Simulation summary

Q: What does r2SCAN meta-GGA give for wurtzite-structure GaN containing 4.17 at.% beryllium and 4.17 at.% silicon relative to total cations (stress-free, Ga44Be2Si2N48 SQS supercell, one configuration, monodomain) (remark: not checked against measurements)?
A: The elastic constant C11 is 367 GPa, the elastic constant C12 is 131 GPa, the elastic constant C13 is 94 GPa, the elastic constant C33 is 403 GPa and the elastic constant C44 is 100 GPa.

Task: estimate the r2SCAN+rVV10 result for HfO2 (polar orthorhombic, No. 29) doped with Y on 3.12% of cation sites and H on 1.56% of anion sites (no applied stress, random alloy modelled by one Hf31YO63H SQS, single-domain, axis convention: 1 the longest axis, 3 parallel to P on the fluorite-referenced branch) (remark: not checked against measurements).
Answer: elastic constant C11 403 GPa, elastic constant C22 412 GPa, elastic constant C33 401 GPa, elastic constant C23 133 GPa, elastic constant C13 119 GPa and elastic constant C12 156 GPa

Q: What does r2SCAN meta-GGA give for polar orthorhombic (Pca21) HfO2 with Sc on 6.25% of the cation sites and V on 6.25% of the cation sites (stress-free, one quasi-random Hf28Sc2V2O64 cell, single domain, axis 1 the long one and 3 along the polarization as counted from fluorite) (remark: not checked against measurements)?
A: The elastic constant C11 is 254 GPa, the elastic constant C22 is 372 GPa, the elastic constant C33 is 379 GPa, the elastic constant C23 is 120 GPa, the elastic constant C13 is 67 GPa and the elastic constant C12 is 95 GPa.

Task: estimate the DFT-LDA result for polar o-HfO2 co-doped on the cation sublattice with Ba (3.12%) and W (3.12%) (no applied stress, random alloy modelled by one Hf30BaWO64 SQS, single-domain, axis convention: 1 the longest axis, 3 parallel to P on the fluorite-referenced branch) (remark: not checked against measurements).
Answer: elastic constant C11 380 GPa, elastic constant C22 394 GPa, elastic constant C33 361 GPa, elastic constant C23 139 GPa, elastic constant C13 118 GPa and elastic constant C12 158 GPa

Q: What does DFT-LDA give for polar Pca2₁ Hf0.5Zr0.5O2 containing K on 6.25% of cation sites together with compensating O-site vacancies on 4.69% of O sites (no applied stress, random alloy modelled by one Hf15Zr15K2O61 SQS, single-domain, axis convention: 1 the longest axis, 3 parallel to P on the fluorite-referenced branch) (remark: not checked against measurements; a more distorted form of the stress-free polar phase is lower)?
A: The elastic constant C11 is 368 GPa, the elastic constant C22 is 325 GPa, the elastic constant C33 is 328 GPa, the elastic constant C23 is 114 GPa, the elastic constant C13 is 122 GPa and the elastic constant C12 is 147 GPa.

Task: estimate the r2SCAN meta-GGA result for polar Pca2₁ ZrO2 containing Tb on 12.5% of cation sites together with compensating O-site vacancies on 3.12% of O sites (no applied stress, random alloy modelled by one Zr28Tb4O62 SQS, single-domain, axis convention: 1 the longest axis, 3 parallel to P on the fluorite-referenced branch) (remark: not checked against measurements; a more distorted form of the stress-free polar phase is lower).
Answer: elastic constant C11 324 GPa, elastic constant C22 358 GPa, elastic constant C33 372 GPa, elastic constant C23 131 GPa, elastic constant C13 111 GPa and elastic constant C12 134 GPa

Q: What does r2SCAN+rVV10 give for polar o-HfO2 co-doped on the cation sublattice with Sr (6.25%) and Nb (12.5%) (no applied stress, random alloy modelled by one Hf26Nb4Sr2O64 SQS, single-domain, axis convention: 1 the longest axis, 3 parallel to P on the fluorite-referenced branch) (remark: not checked against measurements)?
A: The elastic constant C11 is 333 GPa, the elastic constant C22 is 378 GPa, the elastic constant C33 is 389 GPa, the elastic constant C23 is 130 GPa, the elastic constant C13 is 106 GPa and the elastic constant C12 is 129 GPa.

Q: What does HSE06 hybrid DFT give for S-substituted polar orthorhombic ZrO2 (Pca2_1) with S on 1.56% of the anion sites (unstressed Zr32O63S supercell, single-domain, long axis labelled 1, positive 3 along the polarization relative to the fluorite parent phase) (remark: not checked against measurements)?
A: The elastic constant C11 is 346 GPa, the elastic constant C22 is 386 GPa, the elastic constant C33 is 374 GPa, the elastic constant C23 is 125 GPa, the elastic constant C13 is 95 GPa and the elastic constant C12 is 134 GPa.

Task: estimate the DFT-LDA result for polar Pca2₁ Hf0.5Zr0.5O2 containing Sr on 6.25% of cation sites together with compensating O-site vacancies on 3.12% of O sites ((001) film, +2% biaxial strain, Hf15Zr15Sr2O62 SQS cell, single domain, axis 1 = long axis, axis 3 ∥ P (fluorite reference)) (remark: not checked against measurements).
Answer: elastic constant C11 297 GPa, elastic constant C22 338 GPa, elastic constant C33 323 GPa, elastic constant C23 106 GPa, elastic constant C13 98 GPa and elastic constant C12 101 GPa

Q: What does DFT (PBEsol) give for polar Pca2₁ Hf0.25Zr0.75O2 containing La on 12.5% of cation sites together with compensating O-site vacancies on 3.12% of O sites (no applied stress, random alloy modelled by one Zr21Hf7La4O62 SQS, single-domain, axis convention: 1 the longest axis, 3 parallel to P on the fluorite-referenced branch) (remark: not checked against measurements; the polar phase is strongly distorted)?
A: The elastic constant C11 is 290 GPa, the elastic constant C22 is 365 GPa, the elastic constant C33 is 353 GPa, the elastic constant C23 is 133 GPa, the elastic constant C13 is 100 GPa and the elastic constant C12 is 120 GPa.

Q: What does r2SCAN+rVV10 give for polar Pca2₁ HfO2 containing Mg on 6.25% of cation sites together with compensating O-site vacancies on 3.12% of O sites ((111) film, -2% biaxial strain, Hf30Mg2O62 SQS cell, single domain, axis 1 = long axis, axis 3 ∥ P (fluorite reference)) (remark: not checked against measurements)?
A: The elastic constant C11 is 414 GPa, the elastic constant C22 is 412 GPa, the elastic constant C33 is 416 GPa, the elastic constant C23 is 145 GPa, the elastic constant C13 is 134 GPa and the elastic constant C12 is 172 GPa.

Q: What does r2SCAN+rVV10 give for polar Pca2₁ HfO2 containing La on 12.5% of cation sites together with compensating O-site vacancies on 3.12% of O sites ((001) film, +2% biaxial strain, Hf28La4O62 SQS cell, single domain, axis 1 = long axis, axis 3 ∥ P (fluorite reference)) (remark: not checked against measurements; the polar phase is strongly distorted)?
A: The elastic constant C11 is 250 GPa, the elastic constant C22 is 332 GPa, the elastic constant C33 is 344 GPa, the elastic constant C23 is 117 GPa, the elastic constant C13 is 90 GPa and the elastic constant C12 is 84 GPa.